Calculated properties

SOGGA gives CuAuMg6Zn4 (Imm2, no. 44) a mean atomic volume of 16.7 Å³/atom.
DFT-PBEsol gives In3Ga2Al2As7 (R3m, no. 160) a lowest zone-center optical phonon frequency (negative if imaginary) of 28.61 1/cm.
DFT (r2SCAN) predicts that LaIrSiC (P4/nmm, no. 129) has a theoretical energy band gap of 0.00 eV.
DFT-PBEsol predicts that Ti2ZrN3 (I4/mmm) has a mean atomic volume of 10.3 Å³/atom.
DFT (r2SCAN) gives HfTa3C2As2 (P3m1, no. 156) a room-temperature resistivity of 21.0 uOhm cm.
SCAN+rVV10 predicts that Sb2SnSe5 (P1, no. 1) ((001) in-plane biaxial strain of -2.4%) has a theoretical energy band gap of 1.38 eV.
PET-MAD-S 1.6 (machine-learned potential) gives Mo3Ru2Cu3 (Amm2, no. 38) (remark: without LO-TO splitting) a top zone-centre optical mode of 245 1/cm.
WC predicts that YFe2Ga2C (P4/mmm, no. 123) ((001) in-plane biaxial strain of -1.5%) has a DOS near EF (about ±0.2 eV) of 0.573 states/eV per atom.
HSEsol gives Y2TeH4 (R-3m) (remark: doubtful) an electron effective mass m* of 0.97 m_0.
N12 predicts that Ni3In (P63/mmc, no. 194) has a mean atomic volume of 12.6 Å³/atom.
DFT-PBEsol gives Au3Li (P4/mmm, no. 123) a formation energy of -0.25 eV atom⁻¹.
DFT (r2SCAN) predicts that KMg4Sb3 (R-3m, no. 166) ((0001) in-plane biaxial strain of +3%, no out-of-plane cell relaxation) has a strain energy Es of 15.24 meV/atom and an average in-plane stress (σxx + σyy)/2 (tensile > 0) of 2.490 GPa.
r²SCAN+D3(BJ) gives Sn2PtS4Se2 (P3m1) a lowest zone-center optical phonon frequency (negative if imaginary) of 22.32 1/cm.
DFT (r2SCAN) predicts that Ga2Se2Te (I41md) (+4.5% biaxial strain in the (100) plane, other dimensions held) has a lowest zone-center optical phonon frequency (negative if imaginary) of 37.70 1/cm, a mean electronic dielectric constant ε∞ of 5.869 and a n_avg (long-wavelength limit, mean over directions) of 2.423.
PBEsol on HSE06 bands+SOC gives 2H-SiGe a spherically averaged electron mobility μn (300 K) of 346.6 cm²/Vs, an electron mobility perpendicular to the c axis at 300 K of 442.6 cm²/Vs and a c-axis electron mobility μn (300 K) of 154.7 cm²/Vs.
DFT (LDA) gives TiTe3 (P21/m, no. 11) (remark: doubtful: it includes the strain energy of another functional's geometry) a formation energy of -0.51 eV atom⁻¹.
In the lab, unstrained ZnS (cubic, F-43m) shows a band gap of 3.68 eV (298 K). DFT (LDA) predicts that 15R-ZnS (-1.5% uniaxial strain parallel to [1-100]) has a theoretical energy band gap of 2.39 eV.
DFT (LDA) gives Ta2Se (P4/nmm) (-2.4% uniaxial strain along [110], other dimensions held) a DOS near EF (about ±0.2 eV) of 0.676 states/eV per atom.
r²SCAN0 gives Ba2YAg5S6 (C2/m, no. 12) ((010) in-plane biaxial strain of +1%, no out-of-plane cell relaxation) a theoretical direct band gap of 3.243 eV.
PBEsol+D3 gives CuSiSO2 (Pmc21, no. 26) (remark: doubtful: the run may have ended in a false, metastable or unconverged electronic or spin state) a net magnetization of 0.00 μ_B/atom.
hybrid DFT (HSE06) predicts that Cu2Ga2STe3 (C2, no. 5) has a theoretical direct band gap of 1.452 eV.
SevenNet-l3i5 (machine-learned potential) gives Ca2AlTaO6 (Fm-3m, no. 225) a compression modulus of 184 GPa.
hybrid DFT (HSE06) gives YRe2Ga2C (P4/mmm) (on the lattice of YMn2Ga2C) (remark: without LO-TO splitting) a top zone-centre optical mode of 634 1/cm.
WC gives BiTeS (C2/m, no. 12) a theoretical energy band gap of 0.00 eV.